Simulation summary

Compound; Space group; Method; Lowest optical phonon at the zone centre (negative if imaginary) [cm⁻¹]
Sr2SbNbO6; P4/mmm; DFT-PBE; -169.5